Compound  Case  Theory  Remark  Result
a-InGaZnO4 (cooling rate 270 K/ps)  In atom (neighbours O at 2.09, 2.11, 2.11, 2.14 and 2.21 Å; nearest metal Ga at 3.12 Å; 4.6 Å from the defect) at an O vacancy holding one H (charge 0; as H on metal; the missing O was bonded to 2 In and 1 Ga; nearest metals Ga at 1.9 Å, In at 2.3 Å, Zn at 2.7 Å, In at 2.7 Å and In at 3.6 Å)  LAK on r²SCAN geometries  a learned potential made the glass; it may ionize in a larger cell; this form is never the stable one in HSE06  integrated s spin density within the atom's PAW sphere 0.004 electrons; on-site p spin magnetisation within the PAW radius 0.001 electrons; l = 2 spin population in the atom's PAW augmentation sphere 0.000 electrons
amorphous ternary oxide containing gallium and zinc in a mole ratio of 2 to 1  O atom (neighbours Ga at 1.88 Å (which has 3 O), Ga at 1.90 Å (5 O), Zn at 2.04 Å (5 O); 3.01 Å from the defect) at an O vacancy (charge +1; the missing O was bonded to 2 Ga and 1 Zn; nearest metals Ga at 1.9 Å, Zn at 2.2 Å, Ga at 2.7 Å, Ga at 3.1 Å and Ga at 3.3 Å)  HSE06 on r²SCAN geometries  a learned potential made the glass; this form is never the stable one in HSE06  integrated s spin density within the atom's PAW sphere 0.006 electrons; on-site p spin magnetisation within the PAW radius 0.056 electrons
amorphous In-Ga oxide (In:Ga = 1:5)  In atom (neighbours O at 2.05, 2.06, 2.08, 2.12 and 2.57 Å; nearest metal In at 3.04 Å; 2.8 Å from the defect) at an O vacancy with one H 2.8 Å away (charge 0; as H on metal; the missing O was bonded to 1 In and 2 Ga; the metals nearest to the vacant site are Ga at 2.1 Å, In at 2.2 Å, Ga at 2.6 Å, In at 2.8 Å and Ga at 3.2 Å)  HSE06 on r²SCAN geometries  a learned potential made the glass; this form is never the stable one in HSE06  integrated s spin density within the atom's PAW sphere 0.022 electrons; on-site p spin magnetisation within the PAW radius 0.014 electrons; l = 2 spin population in the atom's PAW augmentation sphere 0.010 electrons